Within DFT-PBEsol, Cu_6/GaAs(110) (clean surface) (minimum-energy configuration found, non-reacted with the surface) (remark: the same calculation in r2SCAN+rVV10 missed its lab check; an atom lies within the surface; includes a change of depth between the clusters; a larger cell may hold a lower, longer shape; rests on an intact structure that is metastable against reacting with the surface) is found to have an energy to split into adsorbed clusters of 4 and 2 atoms of 0.43 eV and an energy to split into adsorbed clusters of 3 and 3 atoms of 1.12 eV.